DFT results

When K₆HgCl₈ (space group Fm-3m) is calculated with r²SCAN+rVV10, the net moment is 0.0 μB per atom.
When Pa2U (space group P63mc) is calculated with r2SCAN, the net moment is 0.0 μB per atom.
We ran r2SCAN on Mg3SnTe4 (space group P-3m1) and found that its net moment is 0.0 μB per atom.
We ran r2SCAN on Cs₂BaI₄ (space group I-42d) and found that its net moment is 0.0 μB per atom.